Within r²SCAN, Tl2Mg5Ba(121) surface [Immm, orthorhombic] is found to have a workfunction of 3.59 eV.
Within r²SCAN+rVV10, Pm-3m ScPd3(100) on R-3m NaHoS2(10-14) is found to have a shortest film–substrate distance of 2.56 angstrom and a dipole-induced potential shift at the interface of 0.779 eV.
Within r²SCAN+rVV10, Fd-3m Si(100) on I4/mmm Sr2ZnN2(110), fit 3 is found to have a work per unit area to separate the interface into two free surfaces of 1.78 J/m2, a shortest film–substrate distance of 1.74 angstrom and a dipole-induced potential shift at the interface of 2.34 eV.
Within r²SCAN+rVV10, Pnma IrGe(001) deposited on P-4m2 AlGaAs2(001) [zincblende (100)] is found to have a shortest film–substrate distance of 2.46 angstrom and a dipole-induced potential shift at the interface of 0.268 eV.
Within r²SCAN+rVV10, P-3m1 titanium ditelluride (0001) deposited on Pmmn copper monotelluride (001) is found to have a work per unit area to separate the interface into two free surfaces of 0.278 J/m2, a shortest film–substrate distance of 3.68 angstrom and a contact potential difference of 0.383 eV.
Within r²SCAN+rVV10, P63/mmc molybdenum disulfide (0001) deposited on P-3m1 BaMg2Sb2(0001) is found to have a work per unit area to separate the interface into two free surfaces of 0.441 J/m2, a shortest film–substrate distance of 2.76 angstrom and a dipole-induced potential shift at the interface of 0.354 eV.
I-42d cadmium silicon arsenide (101) deposited on P63mc indium nitride (11-20) was studied in r²SCAN+rVV10, where its work per unit area to separate the interface into two free surfaces equals 1.06 J/m2, its shortest film–substrate distance equals 1.94 angstrom and its dipole-induced potential shift at the interface equals 0.250 eV.
Fm-3m copper(100) deposited on I4/mcm silver tetrafluoroaurate (100) was studied in r²SCAN+rVV10, where its shortest film–substrate distance equals 1.98 angstrom and its dipole-induced potential shift at the interface equals -2.44 eV.
Im-3m niobium(110) deposited on Amm2 barium titanate (010) was studied in r²SCAN+rVV10 (remark: this method failed a lab check: work of separation), where its work per unit area to separate the interface into two free surfaces equals 2.09 J/m2.
R-3m NaYS2(0001) on Fm-3m CeO2(111) was studied in r²SCAN+rVV10 with HSE06 band edges, where its VBO (NaYS2 relative to CeO2) equals 2.12 eV and its CBO (NaYS2 relative to CeO2) equals 1.82 eV.
Fd-3m Lu2Sn2O7(110) on Ama2 Sr2SnS4(100) was studied in r²SCAN+rVV10, where its work per unit area to separate the interface into two free surfaces equals 0.961 J/m2, its shortest film–substrate distance equals 2.20 angstrom and its dipole-induced potential shift at the interface equals -0.218 eV.
niobium(110) in contact with YLF(101) was studied in r²SCAN+rVV10 with HSE06 band edges, where its barrier height ΦBn equals 3.19 eV.
Within r²SCAN+rVV10, 1L-antimony telluride/1L-tin monosulfide is found to have a binding energy Eb of 18.7 meV/Å^2, an interface spacing of 3.37 angstrom and an interface dipole (ID) of 0.0664 eV.
Within r²SCAN+rVV10, P63mc aluminum nitride (11-20) deposited on P2/c indium tantalate (010) is found to have a work per unit area to separate the interface into two free surfaces of 2.86 J/m2, a shortest film–substrate distance of 1.77 angstrom and a dipole-induced potential shift at the interface of -0.482 eV.
Within r²SCAN+rVV10, Fm-3m silver(100) deposited on Ima2 barium indate (100) (remark: this method failed a lab check: work of separation) is found to have a work per unit area to separate the interface into two free surfaces of 0.985 J/m2.
Within r²SCAN+rVV10 with HSE06 band edges, Fm-3m CsH(111) on Immm RbO(011), fit 3 is found to have a VBO (CsH relative to RbO) of -0.215 eV and a CBO (CsH relative to RbO) of -0.493 eV.
the Fm-3m barium oxide (100)/I41/a barium molybdate (112) interface, coincidence cell 2 was studied in r²SCAN+rVV10 with HSE06 band edges, where its VBO (BaO relative to BaMoO4) equals 3.07 eV and its CBO (BaO relative to BaMoO4) equals 0.770 eV.
Within r²SCAN+rVV10, Pt(111) on TiO2-ended SrTiO3(001) (cubic perovskite structure) is found to have an equilibrium interface separation deq of 2.24 angstrom.
Within r²SCAN+rVV10 with HSE06 band edges, the R3m molybdenum disulfide (0001)/P31c silicon nitride (10-10) interface is found to have a VBO (MoS2 relative to Si3N4) of 0.0167 eV and a CBO (MoS2 relative to Si3N4) of -4.72 eV.
Within r²SCAN+rVV10, P-3m1 MgAl2C2(10-11) deposited on P63mc cadmium sulfide (10-10) is found to have a work per unit area to separate the interface into two free surfaces of 0.746 J/m2, a shortest film–substrate distance of 2.34 angstrom and a dipole-induced potential shift at the interface of -1.15 eV.
Within r²SCAN+rVV10, P42/nmc zirconia(100) deposited on R-3m boron suboxide (01-12) is found to have a work per unit area to separate the interface into two free surfaces of 2.84 J/m2, a shortest film–substrate distance of 1.44 angstrom and a dipole-induced potential shift at the interface of -2.17 eV.
Within r²SCAN+rVV10, Fm-3m lanthanum dihydride (110) deposited on I-42d zinc germanium arsenide (110) (remark: this method failed a lab check: work of separation) is found to have a work per unit area to separate the interface into two free surfaces of 1.95 J/m2.
Within r²SCAN+rVV10 with HSE06 band edges, the P-4m2 InGaAs2(100) [zincblende (110)]/I-42d copper indium sulfide (101) interface is found to have a VBO (InGaAs2 relative to CuInS2) of 0.340 eV and a CBO (InGaAs2 relative to CuInS2) of -0.289 eV.
Within HSE06, zinc-blende ZnSe [F-43m] (remark: or more) is found to have a HSE06 minimum direct CB1–CB2 splitting near the CBM of 3 eV.